DFT results

| crystal | functional | theoretical energy gap [eV] |
|---|---|---|
| CoSb2-type IrN2 | rMS-RPBEl | 0.40 |